Simulation summary

amorphous phase of In-Ga-Zn-O with 1:3:2 cation stoichiometry, O atom (bonded to 1 Ga and 2 Zn; 3.19 Å from the defect) at an O vacancy holding one H (charge +1; as H on metal; the missing O was bonded to 1 In, 1 Ga and 2 Zn; nearest metals Ga at 1.8 Å, Zn at 1.9 Å, In at 2.4 Å, Zn at 2.6 Å and Ga at 3.6 Å) | LAK on r²SCAN geometries (remark: such values missed their lab check; a learned potential made the glass) | ¹⁷O quadrupolar coupling constant C_Q 4.06 MHz
a-InGaZnO4 (cooling rate 270 K/ps), O atom (bonded to 1 In and 2 Ga; 3.99 Å from the defect) at interstitial H (charge -1; as a hydroxyl; nearest metals Ga at 2.5 Å, Zn at 2.6 Å, Ga at 2.6 Å, In at 2.8 Å and Ga at 3.0 Å) | HSE06 on r²SCAN geometries (remark: such values missed their lab check; a learned potential made the glass; metals trap two of the electrons, and in HSE06 such forms are almost never as stable as charge +1; includes a lasting rearrangement of the glass) | ¹⁷O quadrupolar coupling constant C_Q 3.45 MHz
amorphous gallium-zinc oxide (5:1 Ga:Zn), O atom (bonded to 2 Ga and 1 Zn at 1.89 to 1.91 Å), pristine structure from quench run 1 | r²SCAN (remark: such values missed their lab check; a learned potential made the glass) | ¹⁷O quadrupolar coupling constant C_Q 4.20 MHz | EFG tensor asymmetry 0.53
amorphous Ga-Zn oxide (Ga:Zn = 1:2), O atom (bonded to 4 Zn at 1.95 to 2.02 Å), defect-free, quenched sample 2 | r²SCAN (remark: such values missed their lab check; a learned potential made the glass) | ¹⁷O quadrupolar coupling constant C_Q 3.98 MHz | EFG tensor asymmetry 0.44
amorphous phase of In-Ga-Zn-O with 4:1:1 cation stoichiometry, O atom (bonded to 4 In; 2.66 Å from the defect) at an O vacancy holding one H (charge +1; as H on metal; the missing O was bonded to 4 In; nearest metals In at 2.0 Å, In at 2.1 Å, In at 2.2 Å, In at 2.8 Å and In at 3.7 Å) | HSE06 on r²SCAN geometries (remark: such values missed their lab check; a learned potential made the glass) | ¹⁷O quadrupolar coupling constant C_Q -3.23 MHz
amorphous indium-zinc oxide (2:1 In:Zn), O atom (neighbours In at 2.14 Å (which has 6 O), In at 2.15 Å (4 O), In at 2.22 Å (6 O); 2.65 Å from the defect) at interstitial H (charge -1; as H on metal; nearest metals Zn at 1.7 Å, In at 1.8 Å, Zn at 3.0 Å, In at 3.2 Å and In at 3.3 Å) | HSE06 on r²SCAN geometries (remark: such values missed their lab check; a learned potential made the glass; usually not the lowest form at this charge) | ¹⁷O quadrupolar coupling constant C_Q 4.37 MHz | EFG tensor asymmetry 0.08
amorphous indium-gallium oxide (1:1 In:Ga), O atom (bonded to 1 In and 2 Ga at 1.81 to 2.10 Å), pristine structure from quench run 3 | LAK on r²SCAN geometries (remark: such values missed their lab check; a learned potential made the glass; the sign means little, as η is near 1) | ¹⁷O quadrupolar coupling constant C_Q 2.94 MHz
amorphous indium-gallium oxide (1:2 In:Ga), O atom (of a hydroxyl; neighbours Ga at 2.08 Å (which has 6 O), Ga at 2.09 Å (6 O), In at 2.26 Å (4 O); H at 0.969 Å; 0.97 Å from the defect) at interstitial H (charge -1; as a hydroxyl; nearest metals Ga at 2.3 Å, Ga at 2.5 Å, In at 2.7 Å, Ga at 2.9 Å and In at 3.1 Å) | HSE06 on r²SCAN geometries (remark: such values missed their lab check; a learned potential made the glass; metals trap two of the electrons, and in HSE06 such forms are almost never as stable as charge +1) | ¹⁷O quadrupolar coupling constant C_Q -6.26 MHz | EFG tensor asymmetry 0.25
amorphous phase of In-Ga-Zn-O with 2:1:1 cation stoichiometry, O atom (bonded to 2 In and 1 Ga; 3.67 Å from the defect) at interstitial H (charge +1; as a hydroxyl; nearest metals In at 2.6 Å, In at 2.8 Å, In at 2.8 Å, In at 3.0 Å and Ga at 3.1 Å) | r²SCAN (remark: such values missed their lab check; a learned potential made the glass) | ¹⁷O quadrupolar coupling constant C_Q 4.29 MHz | EFG tensor asymmetry 0.81
amorphous gallium-zinc oxide (1:5 Ga:Zn), O atom (bonded to 1 Ga and 3 Zn; 3.60 Å from the defect) at interstitial H (charge -1; as a hydroxyl; nearest metals Zn at 2.5 Å, Zn at 2.5 Å, Zn at 2.6 Å, Zn at 2.6 Å and Zn at 3.1 Å) | HSE06 on r²SCAN geometries (remark: such values missed their lab check; a learned potential made the glass; metals trap two of the electrons, and in HSE06 such forms are almost never as stable as charge +1; includes a lasting rearrangement of the glass) | ¹⁷O quadrupolar coupling constant C_Q -2.86 MHz
amorphous phase of In-Ga-Zn-O with 2:1:3 cation stoichiometry, O atom (neighbours Zn at 1.96 Å (which has 4 O), In at 2.05 Å (4 O), Zn at 2.13 Å (5 O), In at 2.15 Å (6 O); 3.6 Å from the defect) at an O vacancy holding one H (charge -1; as H on metal; the missing O was bonded to 1 In and 2 Zn; nearest metals Zn at 1.9 Å, Zn at 2.2 Å, In at 2.4 Å, In at 2.8 Å and Zn at 3.1 Å) | r²SCAN (remark: such values missed their lab check; a learned potential made the glass; it may ionize in a larger cell; metals trap two of the electrons, and in HSE06 such forms are almost never as stable as charge +1) | ¹⁷O quadrupolar coupling constant C_Q 2.78 MHz | EFG tensor asymmetry 0.69
amorphous In-Ga-Zn oxide (In:Ga:Zn = 1:1:4), O atom (bonded to 4 Zn at 1.92 to 2.03 Å), defect-free, quenched sample 1 | r²SCAN with semicore states (remark: such values missed their lab check; a learned potential made the glass) | ¹⁷O quadrupolar coupling constant C_Q -2.14 MHz